optB88-vdW//rev-vdW-DF2 predicts that SiF3I adsorbed on CsCl-type RuSi(110) with Ru/Si termination (remark: the same calculation in rev-vdW-DF2 missed its lab check) has an adsorption energy, with more negative values meaning stronger binding of -0.56 eV and an E_f (vs. HF(g), SiH4(g), HI(g), H2(g)) of -5.16 eV.
RPA+rSE@PBEsol//r2SCAN+rVV10 predicts that H2S adsorbate on a fluorinated α-Al2O3(0001) slab, 15.3 bridging F atoms/nm² (coverage 0.73 per nm², intact) (remark: not checked against measurements) has an Ead (negative values indicate attraction to the surface) of -0.13 eV.